Calculated properties

compound	symmetry	case	theory	remark	result
h-BN	P63/mmc	H on N's site	r2SCAN+rVV10 with HSE06 band edges	such peaks were too low in GaN	PL band maximum ħω_max for radiative capture of a CBM electron in charge state +2 2.22 eV
3C-SiC	-	vanadium on the silicon site	r2SCAN with HSE06 band edges + a polaron self-interaction correction	such peaks were too low in GaN; this method missed its lab check on levels	vertical emission energy for radiative hole capture by the 0 state 1.13 eV
zinc-blende GaP	F-43m	vanadium (V, which isn't a vacancy) on Ga's site	r2SCAN with HSE06 band edges	such peaks were too low in GaN; this method missed its lab check on levels	vertical emission energy for radiative hole capture by the -1 state 1.54 eV
orthorhombic ordered Hf0.5Zr0.5O2	No. 65	indium on the hafnium site (In_Hf)	r2SCAN with HSE06 band edges + a polaron self-interaction correction	such peaks were too low in GaN; this method missed its lab check on levels	PL band maximum ħω_max for radiative capture of a CBM electron in charge state 0 3.35 eV
YAG (Y3Al5O12)	No. 230	ruthenium on the yttrium site (Ru_Y)	r2SCAN with HSE06 band edges	such peaks were too low in GaN	PL band maximum ħω_max for radiative capture of a CBM electron in charge state +1 2.48 eV
B-Ta2O5	No. 15	sulfur on the oxygen site (S_O), site 4e (2 × Ta, mean bond length 1.91 Å)	r2SCAN with HSE06 band edges	such peaks were too low in GaN	PL band maximum ħω_max for radiative capture of a CBM electron in charge state +1 1.83 eV
cassiterite (SnO2)	-	gadolinium on the tin site (Gd_Sn)	r2SCAN with HSE06 band edges + a polaron self-interaction correction	such peaks were too low in GaN; this method missed its lab check on levels	PL band maximum ħω_max for radiative capture of a CBM electron in charge state 0 0.90 eV
t-ZrO2	-	ruthenium interstitial (Ru_i)	r2SCAN with HSE06 band edges	a lower state may be missing; such peaks were too low in GaN	PL band maximum ħω_max for radiative capture of a CBM electron in charge state +3 2.54 eV
m-HfO2	-	silicon on the hafnium site (Si_Hf)	r2SCAN with HSE06 band edges	such peaks were too low in GaN	vertical emission energy for radiative hole capture by the -1 state 2.45 eV
zinc-blende ZnSe	F-43m	Sn on Se's site	r2SCAN with HSE06 band edges	may be too deep; such peaks were too low in GaN	PL band maximum ħω_max for radiative capture of a CBM electron in charge state +1 1.00 eV
2H-MoS2	-	carbon on the sulfur site (C_S)	r2SCAN+rVV10 with HSE06 band edges	such peaks were too low in GaN	PL band maximum ħω_max for radiative capture of a CBM electron in charge state 0 0.67 eV
beta-Ga2O3	-	chromium interstitial (Cr_i)	r2SCAN with HSE06 band edges	a lower state may be missing; an unsure finite-size correction; such peaks were too low in GaN	PL band maximum ħω_max for radiative capture of a CBM electron in charge state +4 2.05 eV
rutile (TiO2)	-	manganese interstitial (Mn_i)	r2SCAN with HSE06 band edges	a lower state may be missing; such peaks were too low in GaN	vertical emission energy for radiative hole capture by the +3 state 1.11 eV
zincblende GaAs	No. 216	molybdenum interstitial (Mo_i)	r2SCAN with HSE06 band edges	a lower state may be missing; such peaks were too low in GaN	vertical emission energy for radiative hole capture by the 0 state 0.59 eV
cubic BAs	No. 216	hydrogen on the arsenic site (H_As)	r2SCAN with HSE06 band edges	a lower state may be missing; such peaks were too low in GaN	vertical emission energy for radiative hole capture by the -1 state 0.85 eV
monoclinic ordered In0.125Al0.875N	No. 8	tungsten on the indium site (W_In), ordered alloy	r2SCAN with HSE06 band edges	such peaks were too low in GaN	vertical emission energy for radiative hole capture by the +1 state 1.61 eV
cubic CaF2	No. 225	boron interstitial (B_i)	r2SCAN with HSE06 band edges	a lower state may be missing; such peaks were too low in GaN	vertical emission energy for radiative hole capture by the +1 state 2.27 eV
diamond (C)	-	tungsten interstitial (W_i)	r2SCAN with HSE06 band edges	a lower state may be missing; not converged with the cell's size; such peaks were too low in GaN	PL band maximum ħω_max for radiative capture of a CBM electron in charge state +1 3.81 eV
Si2ON2	Cmc21	Sr on Si's site	r2SCAN with HSE06 band edges + a polaron self-interaction correction	such peaks were too low in GaN	PL band maximum ħω_max for radiative capture of a CBM electron in charge state -1 1.84 eV
cubic ordered InAs0.25P0.75	No. 215	boron on the phosphorus site (B_P), ordered alloy	r2SCAN+rVV10 with HSE06 band edges	such peaks were too low in GaN	vertical emission energy for radiative hole capture by the -2 state 0.36 eV
monoclinic As2Se3	No. 12	carbon on the selenium site (C_Se), Wyckoff position 4i, 3-fold coordinated by As, average bond length 2.64 Å	r2SCAN+rVV10 with HSE06 band edges	such peaks were too low in GaN; this method missed its lab check on levels	vertical emission energy for radiative hole capture by the -4 state 0.43 eV
tetragonal ordered Ge0.25Si0.75	No. 115	sodium on the germanium site (Na_Ge), ordered alloy	r2SCAN with HSE06 band edges	such peaks were too low in GaN; this method missed its lab check on levels	PL band maximum ħω_max for radiative capture of a CBM electron in charge state +1 0.51 eV
rhombohedral AlF3	-	oxygen interstitial (O_i)	r2SCAN with HSE06 band edges	a lower state may be missing; such peaks were too low in GaN	vertical emission energy for radiative hole capture by the -1 state 2.98 eV
rutile MgF2	P42/mnm	Sb on Mg's site	r2SCAN with HSE06 band edges	such peaks were too low in GaN	vertical emission energy for radiative hole capture by the 0 state 4.72 eV